Simulation summary

Within optB88-vdW, Sn2Ge2Se2TeS (Pm, #6) is found to have an atomic volume of 28.6 A^3/atom.
Within PET-OMat-S (machine-learned potential), PdNiSeTe (P3m1) is found to have an atomic volume of 18.7 A^3/atom.
Zr8CN7 (Fm-3m, #225) was studied in PET-OMAD-S (machine-learned potential), where its atomic volume equals 11.9 A^3/atom.
Within DFT (PBEsol), D022 titanium trialuminide (I4/mmm, #139) is found to have an atomic volume of 15.6 A^3/atom.